First-principles data

At the SevenNet-l3i5 (machine-learned potential) level, SnGeS2 (R-3m) shows an incompressibility of 59 GPa.